Computed values

With HISS, we obtain for TaCuGe (P63/mmc) a density of states within about 0.2 eV of the Fermi level of 0.518 states/eV per atom, an elastic constant C11 of 84.84 GPa, an elastic constant C12 of 327.6 GPa, an elastic constant C13 of 156.4 GPa, an elastic constant C33 of 268.9 GPa and an elastic constant C44 of 98.02 GPa.

Calculations on orthorhombic AgLaSi<sub>2</sub> (No. 63) with LDA yield a density of states within about 0.2 eV of the Fermi level of 0.292 states/eV per atom.

With r2SCAN, we obtain for tetragonal BNi<sub>2</sub>Rh<sub>4</sub>Ti<sub>2</sub> (No. 139) a density of states within about 0.2 eV of the Fermi level of 0.638 states/eV per atom.

Calculations on cubic AuPt<sub>6</sub>Sb (No. 225) with r2SCAN yield a density of states within about 0.2 eV of the Fermi level of 0.813 states/eV per atom.

With optB88-vdW, we obtain for tetragonal Au<sub>2</sub>CdGeTe<sub>4</sub> (No. 121) (lattice parameters set to Au<sub>2</sub>CdSiTe<sub>4</sub> values) a density of states within about 0.2 eV of the Fermi level of 0.126 states/eV per atom.

Calculations on Ru2AgNi (P4mm) with PBEsol yield a density of states within about 0.2 eV of the Fermi level of 1.098 states/eV per atom, a mean Fermi velocity of 3.453 10⁵ m/s, a shear modulus (Hill average) of 101.0 GPa, a Young's modulus (Hill average) of 261.6 GPa, an elastic constant C11 of 405.6 GPa and an elastic constant C12 of 65.40 GPa.

With PBEsol+SOC, we obtain for tetragonal Al<sub>2</sub>Fe<sub>3</sub>Ga (No. 123) ((001) biaxial strain, ε = -2.4%) a density of states within about 0.2 eV of the Fermi level of 1.079 states/eV per atom, a largest spin moment on one atom of 0.774 μB and a largest orbital moment on one atom, in size of 0.039 μB.

With GAM, we obtain for monoclinic MoTa<sub>4</sub>Ti (No. 12) (+1.5% [100] uniaxial strain) a density of states within about 0.2 eV of the Fermi level of 1.284 states/eV per atom.

Calculations on tetragonal CuNbPd<sub>2</sub> (No. 123) with HSE06 yield a density of states within about 0.2 eV of the Fermi level of 0.628 states/eV per atom, a spin polarisation near the Fermi level of 88.39 % and a largest spin moment on one atom of 1.280 μB.

Calculations on rocksalt indium monophosphide (No. 225) (-1.5% [111] uniaxial strain) with M06-SX yield a density of states within about 0.2 eV of the Fermi level of 0.370 states/eV per atom, a mean Fermi velocity of 8.566 10⁵ m/s, an energy relative to the unstrained cell of 1.624 meV/atom and a uniaxial stress, positive in tension of -1.302 GPa.

Calculations on hexagonal CSnV<sub>2</sub> (No. 194) (lattice parameters set to V<sub>2</sub>CGe values) with SCAN yield a density of states within about 0.2 eV of the Fermi level of 0.590 states/eV per atom.

Calculations on PdSn (Pnma) with HSE06 yield a density of states within about 0.2 eV of the Fermi level of 0.218 states/eV per atom.

With LDA, we obtain for tetragonal Al<sub>4</sub>Ir<sub>5</sub>W (No. 123) a density of states within about 0.2 eV of the Fermi level of 0.286 states/eV per atom.

Calculations on tetragonal IrNiW<sub>2</sub> (No. 123) (lattice parameters set to W<sub>2</sub>IrRh values) with r2SCAN yield a density of states within about 0.2 eV of the Fermi level of 0.842 states/eV per atom and a mean Fermi velocity of 3.887 10⁵ m/s.

With WC, we obtain for rhombohedral Ag<sub>5</sub>Sn (No. 155) a density of states within about 0.2 eV of the Fermi level of 0.276 states/eV per atom.

Calculations on GaAlNAs (P3m1) (at 6 GPa) with PBEsol yield a density of states within about 0.2 eV of the Fermi level of 0.143 states/eV per atom, a Drude plasma energy (mean over directions) of 2.752 eV, a Drude plasma energy (in the basal plane) of 3.002 eV, a Drude plasma energy (along c) of 2.167 eV, a resistivity times mean free path, ρλ (mean over directions) of 39.26 10⁻¹⁶ Ω m² and a resistivity times mean free path, ρλ (in the basal plane) of 31.67 10⁻¹⁶ Ω m².